## Pt2Ni2GeSi3 (Pm), biaxial ε∥ = +0.8%, (001) plane
PET-OMat-S (machine-learned potential) results
energy relative to the unstrained cell: 1.288 meV/atom
mean in-plane stress, positive in tension: 1.815 GPa

## ZrTaC2 (P4/mmm), biaxial ε∥ = +1.6%, (001) plane
LDA results
density of states within about 0.2 eV of the Fermi level: 0.294 states/eV per atom
mean Fermi velocity: 7.363 10⁵ m/s

## tetragonal K2SnCl6 (P4/mnc), [001] axis strained by +3%, remaining dimensions unchanged
rSCAN results
electron effective mass: 0.69 electron masses

## SrMn2As2 (P-3m1), +1.6% equibiaxial strain in (0001), other strain components zero
PBE results
calculated band gap: 0.0 eV